DFT results

Q: What does DFT-PBEsol give for Mg2AsI [R3m] (+3% biaxial strain in the (0001) plane, other dimensions held) (remark: without LO-TO splitting)?
A: The highest phonon wavenumber at q = 0 (without LO–TO splitting) is 335 cm-1.

Q: What does DFT-PBEsol give for an ultrathin sheet of InSbSe3?
A: The minimum optical phonon frequency ω_min at the Γ point (imaginary modes negative) is 32.84 cm-1.

In experiments on unstrained CrN (phase not stated), the ordered moment is 2.4 μB (for Cr, 77 K).
Task: estimate the DFT-PBE result for CrN [P-6m2] (on the lattice of WN).
Answer: density of states within about 0.2 eV of the Fermi energy 0.993 states/eV per atom, mean Fermi velocity ⟨v_F⟩ 2.082 10⁵ m/s, spin polarization near the Fermi level 61.67 % and largest single-site spin moment (m_max) 0.983 μ_B

Q: What does r²SCAN+SOC give for TaNbC2 [P-6m2] (-0.8% biaxial strain in the (0001) plane)?
A: The mean atomic volume is 11.4 Å3/atom.

Task: estimate the MACE-MPA-0 (machine-learned potential) result for monoclinic ordered Ge0.5Si0.5O2 [C2] ((001) in-plane biaxial strain of -2.4%).
Answer: mean atomic volume 15.8 Å3/atom

Q: What does DFT-r2SCAN give for BaSrHfTiO6 [Pmmm]?
A: The calculated minimum direct band gap is 2.828 eV.

Task: estimate the PET-OMat-S (machine-learned potential) result for monoclinic ordered In0.4Al0.4Ga0.2P [C2].
Answer: mean atomic volume 22.9 Å3/atom

Q: What does revPBE give for orthorhombic K2AgNbS4 [Fddd]?
A: The heat of formation is -1.11 eV per atom.

Task: estimate the DFT-r2SCAN result for trigonal InBNP [P3m1] (P = 4 GPa).
Answer: calculated minimum direct band gap 0.152 eV

Task: estimate the DFT-r2SCAN result for trigonal SnSi4C [P3m1].
Answer: calculated band gap 0.00 eV

Task: estimate the DFT-PBEsol result for Pb2TiSnO6 [P4/mmm] (remark: doubtful).
Answer: conduction-band effective mass 0.71 m_0

Task: estimate the DFT (LDA) result for orthorhombic Zr2NbVSi4 [Pmmm].
Answer: density of states within about 0.2 eV of the Fermi energy 0.639 states/eV per atom

Task: estimate the DFT-PBE result for tetragonal GaAl2As3 [I-4m2].
Answer: conduction-band effective mass 0.10 m_0

Q: What does DFT (LDA) give for rhombohedral Ge2ZrSnO6 [R3m] ((10-10) in-plane biaxial strain of +1%)?
A: The conduction-band effective mass is 0.73 m_0.

Task: estimate the DFT (LDA) result for rhombohedral BVCSi [R3m] (fixed BVCGe cell) (remark: doubtful: the average over energy may be far from the value at the Fermi level itself, and can even change the other way).
Answer: density of states within about 0.2 eV of the Fermi energy 0.516 states/eV per atom

Q: What does DFT-r2SCAN give for an ultrathin sheet of TiPtS2Te2 (fixed ZrPtS2Te2 cell) (remark: doubtful)?
A: The CBM depth below vacuum is 4.66 eV.

Q: What does HSE06@PBE give for Li2TaNbO6 [R3] (+2% biaxial strain in the (0001) plane)?
A: The calculated minimum direct band gap is 5.433 eV.

Q: What does DFT-PBE give for an ultrathin sheet of SnSe2 (in-plane strain: +1.2%, biaxial)?
A: The mean nearest-neighbour distance is 2.759 Å, the vertical distance between the top and bottom atoms is 3.163 Å, the shortest bond length from Se to its first coordination sphere is 2.759 Å and the longest Se bond length in the first coordination shell is 2.759 Å.

Task: estimate the PET-OMat-S (machine-learned potential) result for RhAgCu [P3m1].
Answer: second-order elastic constant C44 40.93 GPa, Poisson's ratio (Voigt–Reuss–Hill average) 0.337, aggregate compressional wave velocity V_P 4.585 km/s, shear sound speed (polycrystalline) 2.276 km/s and Debye temperature derived from elastic moduli 311.3 K

Task: estimate the MACE-MPA-0 (machine-learned potential) result for monoclinic Sn2PbSi5 [Cm] (fixed Sn2GeSi5 cell).
Answer: bulk modulus K 71 GPa

Q: What does DFT-PBEsol give for Ru4Ir [Cm] (-3% uniaxial strain along [010])?
A: The density of states within about 0.2 eV of the Fermi energy is 0.780 states/eV per atom, the strain energy is 23.38 meV atom⁻¹ and the σ (uniaxial, tension positive) is -18.95 GPa.

Q: What does DFT-r2SCAN give for monoclinic Fe4CoPt2Ni [Cm] ((001) in-plane biaxial strain of -2.25%)?
A: The density of states within about 0.2 eV of the Fermi energy is 0.690 states/eV per atom, the spin polarization near the Fermi level is -61.36 % and the largest single-site spin moment (m_max) is 3.102 μ_B.

Q: What does HSE03 give for an ultrathin sheet of SnS (in-plane strain: +0.75%, biaxial)?
A: The ionization potential (IP) is 4.74 eV.

Task: estimate the DFT (LDA) result for RbMgF3 [Pm-3m].
Answer: heat of formation -3.50 eV per atom